Task: estimate the GGA-PBE result for the ordered PbS0.5Se0.5 (11-20) surface (space group R-3m) (4.2 Å film).
Answer: electron affinity (EA) 3.11 eV